First-principles data

An ordered monolayer of the alcohol C18H38O (R-OH → RO* + ½ H2, R = octadecyl) on clean RuAl(110) (grafting density 3.19 molecules/nm², 2 per simulation cell) was studied in optB88-vdW on rev-vdW-DF2 geometries (remark: this kind of calculation missed its lab check; r2SCAN+rVV10's magnetism here may be an artefact; such changes were mostly too negative; noisy by about 0.05 eV), where its WF shift vs. uncoated substrate equals -1.55 eV.
An ordered monolayer of the phosphonic acid C10H6F17O3P (R-PO(OH)2 → RPO3H* + H*, R = 1H,1H,2H,2H-perfluorodecyl, H* on a surface anion) on clean GaN(10-10) (grafting density 3.04 molecules/nm², 1 per simulation cell) was studied in BEEF-vdW on rev-vdW-DF2 geometries (remark: this kind of calculation missed its lab check; such changes were mostly too negative; protons moved, so the layer isn't quite the equation's product), where its ΔWF upon coating (vacuum-level offset, band bending not included) equals 2.51 eV.
An ordered monolayer of the phosphonic acid C18H39O3P (R-PO(OH)2 → RPO3H* + ½ H2, R = octadecyl) on bare Ir(111) surface (grafting density 5.24 molecules/nm², 1 per simulation cell) was studied in optB88-vdW on rev-vdW-DF2 geometries (remark: this kind of calculation missed its lab check; such changes were mostly too negative; noisy by about 0.05 eV), where its WF shift vs. uncoated substrate equals -2.66 eV.
An ordered monolayer of the carboxylic acid C9H18O2 (R-COOH → RCOO* + H*, R = octyl, H* on a surface anion) on bare α-Al2O3(1-102) (2.74 molecules per nm², 2 per cell) was studied in rev-vdW-DF2 (remark: this kind of calculation missed its lab check; such changes were mostly too negative), where its ΔWF upon coating (vacuum-level offset, band bending not included) equals -0.99 eV.
An ordered monolayer of the carboxylic acid C7H6O2 (R-COOH → RCOO* + ½ H2, R = phenyl) on bare Nb(110) (4.34 molecules per nm², 2 per cell) was studied in rev-vdW-DF2 (remark: this kind of calculation missed its lab check; such changes were mostly too negative; a carboxylate has bent over, and binds through its carbon too), where its WF shift vs. uncoated substrate equals -1.18 eV.
Within optB88-vdW on rev-vdW-DF2 geometries, an ordered monolayer of the carboxylic acid C13H10O2 (R-COOH → RCOO* + ½ H2, R = biphenyl-4-yl) on bare Au(111) surface (grafting density 3.92 molecules/nm², 2 per simulation cell) (remark: this kind of calculation missed its lab check; such changes were mostly too negative; noisy by about 0.05 eV; without the herringbone reconstruction) is found to have a WF shift vs. uncoated substrate of -1.09 eV.
Within r²SCAN+rVV10 on rev-vdW-DF2 geometries, an ordered monolayer of the sulfonic acid C10H5F17O3S (R-SO3H → RSO3* + H*, R = 1H,1H,2H,2H-perfluorodecyl, H* on a surface anion) on bare wurtzite ZnO(10-10) (2.39 molecules per nm², 2 per cell) (remark: this kind of calculation missed its lab check; such changes were mostly too negative) is found to have a ΔWF upon coating (vacuum-level offset, band bending not included) of 0.67 eV.
Within optB88-vdW on rev-vdW-DF2 geometries, an ordered monolayer of the sulfonic acid C6H6O3S (R-SO3H → RSO3* + ½ H2, R = phenyl) on bare Pt(111) surface (grafting density 5 molecules/nm², 2 per simulation cell) (remark: this kind of calculation missed its lab check; such changes were mostly too negative; noisy by about 0.05 eV; includes a rearrangement of the surface) is found to have a WF shift vs. uncoated substrate of -2.93 eV.
An ordered monolayer of the carboxylic acid C8H8O2 (R-COOH → RCOO* + H*, R = benzyl, H* on a surface anion) on pristine m-HfO$_{2}$(-111) (grafting density 4.58 molecules/nm², 2 per simulation cell) was studied in BEEF-vdW on rev-vdW-DF2 geometries (remark: this kind of calculation missed its lab check; such changes were mostly too negative), where its ΔWF upon coating (vacuum-level offset, band bending not included) equals -0.79 eV.
An ordered monolayer of the phosphonic acid C2H7O3P (R-PO(OH)2 → RPO3H* + H*, R = ethyl, H* on a surface anion) on clean AlN(10-10) (grafting density 2.59 molecules/nm², 2 per simulation cell) was studied in optB88-vdW on rev-vdW-DF2 geometries (remark: this kind of calculation missed its lab check; such changes were mostly too negative; protons moved, so the layer isn't quite the equation's product), where its ΔWF upon coating (vacuum-level offset, band bending not included) equals 0.61 eV.
An ordered monolayer of the phosphonic acid C6H7O3P (R-PO(OH)2 → RPO3* + H2, R = phenyl) on bare Ni(111) (3.85 molecules per nm², 2 per cell) was studied in r²SCAN+rVV10 on rev-vdW-DF2 geometries (remark: this kind of calculation missed its lab check; such changes were mostly too negative), where its WF shift vs. uncoated substrate equals -1.07 eV.
Within r²SCAN+rVV10 on rev-vdW-DF2 geometries, an ordered monolayer of the carboxylic acid C7H6O2 (R-COOH → RCOO* + ½ H2, R = phenyl) on bare Cu(110) (4.46 molecules per nm², 2 per cell) (remark: this kind of calculation missed its lab check; such changes were mostly too negative; a thicker slab binds a little more weakly) is found to have a WF shift vs. uncoated substrate of -0.49 eV.
Within optB88-vdW on rev-vdW-DF2 geometries, an ordered monolayer of the alkyne C12H5F17 (Ge-H* + R-C≡CH → Ge-CH=CHR*, R = 1H,1H,2H,2H-perfluorodecyl) on Ge(111), with one H on each top Ge atom (2.89 molecules per nm², 2 per cell) (remark: this kind of calculation missed its lab check; such changes were mostly too negative) is found to have a ΔWF upon coating (vacuum-level offset, band bending not included) of 0.91 eV.
Within rev-vdW-DF2, an ordered monolayer of the carboxylic acid C19H38O2 (R-COOH → RCOO* + H*, R = octadecyl, H* on a surface anion) on clean rutile GeO$_{2}$(110) (grafting density 4.2 molecules/nm², 3 per simulation cell) (remark: this kind of calculation missed its lab check; sensitive to the slab's thickness; such changes were mostly too negative) is found to have a ΔWF upon coating (vacuum-level offset, band bending not included) of -1.71 eV.
An ordered monolayer of the alcohol C10H5F17O (R-OH → RO* + ½ H2, R = 1H,1H,2H,2H-perfluorodecyl) on bare Rh(111) surface (grafting density 2.68 molecules/nm², 1 per simulation cell) was studied in optB88-vdW on rev-vdW-DF2 geometries (remark: this kind of calculation missed its lab check; such changes were mostly too negative; noisy by about 0.05 eV), where its WF shift vs. uncoated substrate equals -0.68 eV.
Within r²SCAN+rVV10 on rev-vdW-DF2 geometries, an ordered monolayer of the phosphonic acid C18H39O3P (R-PO(OH)2 → RPO3* + H2, R = octadecyl) on bare Ag(111) (3.97 molecules per nm², 2 per cell) (remark: this kind of calculation missed its lab check; such changes were mostly too negative) is found to have a WF shift vs. uncoated substrate of 0.61 eV.
An ordered monolayer of the carboxylic acid C13H26O2 (R-COOH → RCOO* + ½ H2, R = dodecyl) on clean θ-TaN(0001) slab terminated in Ta (grafting density 3.84 molecules/nm², 2 per simulation cell) was studied in optB88-vdW on rev-vdW-DF2 geometries (remark: this kind of calculation missed its lab check; such changes were mostly too negative; noisy by about 0.05 eV; a carboxylate has bent over, and binds through its carbon too), where its WF shift vs. uncoated substrate equals -2.31 eV.
An ordered monolayer of the thiol C18H38S (R-SH → RS* + ½ H2, R = octadecyl) on bare Ti(0001) surface (grafting density 5.39 molecules/nm², 2 per simulation cell) was studied in r²SCAN+rVV10 on rev-vdW-DF2 geometries (remark: this kind of calculation missed its lab check; r2SCAN+rVV10's magnetism here may be an artefact; such changes were mostly too negative; without spin, though the layer may be magnetic), where its WF shift vs. uncoated substrate equals -2.38 eV.
An ordered monolayer of the phosphonic acid C11H26NO3P (R-PO(OH)2 → RPO3H* + H*, R = 11-aminoundecyl, H* on a surface anion) on adsorbate-free anatase TiO$_{2}$(101) (grafting density 3.45 molecules/nm², 2 per simulation cell) was studied in rev-vdW-DF2 (remark: this kind of calculation missed its lab check; such changes were mostly too negative), where its ΔWF upon coating (vacuum-level offset, band bending not included) equals -1.26 eV.
An ordered monolayer of the thiol C6H5F9S (R-SH → RS* + ½ H2, R = 1H,1H,2H,2H-perfluorohexyl) on clean NiAl(110) (grafting density 2.47 molecules/nm², 2 per simulation cell) was studied in r²SCAN+rVV10 on rev-vdW-DF2 geometries (remark: this kind of calculation missed its lab check; such changes were mostly too negative), where its WF shift vs. uncoated substrate equals -0.17 eV.
Within r²SCAN+rVV10 on rev-vdW-DF2 geometries, an ordered monolayer of the amine C10H6F17N (R-NH2 → RNH2*, R = 1H,1H,2H,2H-perfluorodecyl) on bare CoSi2(111), ending in a Si-Co-Si trilayer (2.73 molecules per nm², 1 per cell) (remark: this kind of calculation missed its lab check; such changes were mostly too negative) is found to have a WF shift vs. uncoated substrate of -1.61 eV.
An ordered monolayer of C6H6O (R-OH → RO* + H*, R = phenyl, H* on a surface anion) on bare hexagonal La2O3(0001) (4.99 molecules per nm², 2 per cell) was studied in rev-vdW-DF2 (remark: this kind of calculation missed its lab check; such changes were mostly too negative; includes a rearrangement of the surface), where its ΔWF upon coating (vacuum-level offset, band bending not included) equals -0.29 eV.
An ordered monolayer of the thiol C6HF5S (R-SH → RS* + H*, R = pentafluorophenyl, H* on a surface anion) on pristine m-WO$_{3}$(001) (grafting density 1.84 molecules/nm², 1 per simulation cell) was studied in optB88-vdW on rev-vdW-DF2 geometries (remark: this kind of calculation missed its lab check; such changes were mostly too negative; protons moved, so the layer isn't quite the equation's product), where its ΔWF upon coating (vacuum-level offset, band bending not included) equals -0.42 eV.
An ordered monolayer of the amine C18H39N (R-NH2 → RNH2*, R = octadecyl) on bare Ta(110) surface (grafting density 5.21 molecules/nm², 2 per simulation cell) was studied in rev-vdW-DF2 (remark: this kind of calculation missed its lab check; such changes were mostly too negative), where its WF shift vs. uncoated substrate equals -3.04 eV.